First-principles data

| Crystal | Symmetry | System | Functional | Volume per atom [Å³/atom] |
|---|---|---|---|---|
| ordered Mg0.5Zn0.5Se | R-3m | +1% biaxial strain in the (0001) plane | GGA-PBEsol | 19.6 |
| BeTe | F-43m | at 1 GPa | GGA-PBEsol | 21.7 |